At the r2SCAN+rVV10 level, the band of the O-H stretch of weakly hydrogen-bonded OH bonded to Si (the higher in wavenumber of 2 such; 2 modes per cell) at the reacting site before the step O-H* + Hf(MeCp)2Me(OMe) → O-Hf(MeCp)2Me* + MeOH on α-cristobalite SiO₂(101) surface with 4.9 single silanol groups per nm² (supercell cross-section 1.6 nm²) shows a d_avg of the bonds involved in the stretching mode of 0.964 Å, a bond-parallel Cartesian force constant k∥ between the two bonded atoms of 48.9 eV/Å² and a H···O hydrogen-bond length of 2.55 Å.